Within PBEsol, B migration by the vacancy mechanism in wurtzite GaN [P63mc] (path: the lowest for long-range travel, on Ga's site, paired with a vacancy of Ga, charge -3) (remark: not checked against measurements) is found to have a migration barrier Em of 2.21 eV.